DFT results

SnGeS2Se2 [Pm], sheet, 4 layers
functional: rev-vdW-DF2
remark: doubtful
E$_{vac}$ − E$_F$: 5.64 eV

zinc-blende InP [F-43m], (110) surface, 10.4 Å film
functional: DFT-PBEsol
computed E$_g$^dir: 1.116 eV
experiment: bulk InP (sphalerite, F-43m): band gap = 1.35 eV (at Γ)

Na$_2$TaNbO$_6$ (sodium tantalum niobium oxide) [R3, No. 146], $\mathrm{V_{O}}^{×}$ (site 2 of 2), 40-atom cell
functional: DFT (r2SCAN)
remark: doubtful: the moment doesn't fit the electron count, so bands are partly filled on this k-mesh
net spin magnetic moment per cell: 1.185 Bohr magnetons
largest atomic spin magnetic moment: 0.141 Bohr magnetons

trigermanium tetranitride [I$\bar{4}$3d, No. 220], $\mathrm{V_{N}}^{×}$, 28-atom cell
functional: PBE0
computed max. energy gap near E$_F$: 2.032 eV
computed electronic gap between occupied and empty levels: 0.000 eV

CoAg intermetallic [R$\bar{3}$m, No. 166], (10$\bar{1}$0)-oriented surface, 4.7 Å film
functional: DFT (r2SCAN)
remark: doubtful: it includes the strain energy of another functional's geometry
surface formation energy: 1.22 J m-2

K$_4$AgAuAs$_2$ (potassium silver gold arsenide) [C2/m, No. 12]
functional: revPBE
volume: 31.9 A^3/atom

SnSi$_3$ (tin silicide) [P$\bar{4}$m2, No. 115], $\mathrm{Ga_{Sn}}$, 1 in 8
functional: DFT (r2SCAN)
a: 4.007 angstrom
lattice constant c: 5.738 angstrom
average bond length at the dopant site (4 nearest neighbors): 2.406 angstrom
relative change in volume per atom: -1.488 %

AuCuSn$_2$ intermetallic [P$\bar{3}$m1, No. 164]
functional: PBEsol+D3
DOS near E$_F$ (about ±0.2 eV): 0.317 states/eV per atom

HfTi$_3$O$_8$ (hafnium titanium oxide) [C222, No. 21]
functional: SevenNet-0 (machine-learned potential)
E$_{form}$: -3.20 eV per atom

Mg$_3$LiAu$_2$ intermetallic [P$\bar{3}$m1, No. 164]
functional: WC
remark: doubtful: it includes the strain energy of another functional's geometry
energy of mixing ΔE$_{mix}$ (reference states: MgAu and MgLi, both in space group Pm$\bar{3}$m): -110.3 meV per atom

NiCu$_4$ intermetallic, film with its surfaces parallel to the (001) planes, about 11 Å thick ({311} on the underlying cubic axes), with Fe for the outermost Cu
functional: WC
DOS near E$_F$ (about ±0.2 eV): 0.734 states/eV per atom
spin polarization around the Fermi energy: -49.58 %
largest atomic spin magnetic moment: 2.839 Bohr magnetons

diantimony trisulfide [R$\bar{3}$m, No. 166], atomically thin sheet, 3 layers
functional: HSEsol
computed E$_g$^dir: 0.696 eV
experiment: bulk Sb2S3 (Pnma): smallest direct gap = 1.72 eV (single crystal, direct, optical absorption)

silver gallium disulfide, film with its surfaces parallel to the (110) planes, about 8 Å thick (on the ordered crystal's own axes), with O for the outermost S
functional: DFT-PBE
computed bandgap: 1.09 eV

Ga$_5$AlAs$_5$Sb [P3m1, No. 156], $\mathrm{Ge_{As}}$ (site 1 of 5), 20% Ge
functional: DFT-PBEsol
a: 4.013 angstrom
lattice constant c: 20.34 angstrom
average bond length at the dopant site (4 nearest neighbors): 2.474 angstrom
relative change in volume per atom: -0.108 %

Pb$_3$Si$_2$C$_3$, $\mathrm{V_{C}}^{×}$ (site 1 of 3) in a sheet, 32-atom cell
functional: DFT-PBE
remark: doubtful
DOS near E$_F$ (about ±0.4 eV): 0.268 states/eV per atom

SnGeSeTe [R3m, No. 160]
functional: PET-MAD-S 1.6 (machine-learned potential)
remark: doubtful: it relaxed to a cell whose proportions differ from the given one's by over 8%
volume: 28.5 A^3/atom

MoSTe, atomically thin sheet
functional: DFT-PBE
remark: doubtful
ionization energy: 4.39 eV

ZrTi$_2$TaVN$_5$ [Imm2, No. 44]
functional: PW91
computed bandgap: 0.00 eV

TiMoS4 [P-6m2], In substituting for Mo, 1 in 4
functional: PBE+D3(BJ)
a: 3.302 angstrom
lattice constant c: 11.71 angstrom
average bond length at the dopant site (6 nearest neighbors): 2.575 angstrom
relative change in volume per atom: 3.886 %

Ga$_3$Al$_2$P$_2$As$_3$ [Imm2, No. 44]
functional: DFT-PBE
remark: doubtful
static k value: 13.2

In$_2$GaAsSb$_2$ [Imm2, No. 44], (010)-oriented surface, 20.2 Å film
functional: SCAN
remark: doubtful: the gap is so narrow that the bands may be crossed or inverted
computed E$_g$^dir: 0.062 eV

Al$_2$NP [P3m1, No. 156], $\mathrm{V_{P}}^{×}$, under -2% of biaxial strain in the (0001) plane (on the ordered crystal's own axes), 36-atom cell
functional: DFT-PBEsol
net spin magnetic moment per cell: 0.925 Bohr magnetons
largest atomic spin magnetic moment: 0.099 Bohr magnetons

chromium(IV) oxide, film with its surfaces parallel to the (100) planes, about 9 Å thick
functional: DFT-PBEsol
a: 2.895 angstrom
length of lattice vector b: 4.400 angstrom
mean distance to the closest neighbouring atom: 1.824 angstrom
thickness excluding van der Waals radii: 8.399 angstrom

TaW$_3$GeSi$_7$ [Cm, No. 8]
functional: DFT (r2SCAN)
E$_{form}$: -0.27 eV per atom